DFT results

crystal	symmetry	theory	result
Re4Fe2PtNi3	P4mm	DFT-PBEsol	magnetic moment 0.43 μB/atom
HfTe2	I-42d	hybrid DFT (HSE06)	calculated minimum direct energy gap 1.929 eV
CoSnBr6	R-3	DFT-PBEsol	formation energy -0.59 eV/atom
Li5PO	P4/mmm	hybrid DFT (HSE06)	calculated band gap 1.26 eV